Computed values

Formula, System, Functional, Remark, Final-state (screening) part of the N 1s shift (relative to the mean line inside the GaN without the defect) [eV]
(0001) GaN capped with Al2O3, N atom (bonded to 3 Ga at 1.84 to 1.87 Å; 2.0 Å from the defect's centre; 4.2 Å into the GaN from the interface at the Ga face (0001) of GaN) at a Ga vacancy (charge +2; spin moment 1 μB; 3.4 Å into the GaN from the interface at the Ga face (0001) of GaN) in a stack, PBEsol ΔSCF on HSE06 geometries, atoms' shifts narrowly missed their lab check; one small model of the interface; the glass has partly ordered; includes a wider rearrangement of the stack; atoms move off their sites, -0.12